Compound  Symmetry  Functional  Formation energy from the elements [eV atom⁻¹]  experiment
vacancy-ordered double perovskite Cs2ZrBr6  Fm-3m  PET-OMat-S+D3(BJ) (machine-learned potential)  -1.97  formation enthalpy = -1.917 eV/atom (298 K)
Mo2PtRh  I4/mmm  r²SCAN+rVV10  -0.26  -
TiRuTe  F-43m  RPA@r²SCAN  -0.61  -
Ru3Pt  Pm-3m  MS-B86bl  0.03  -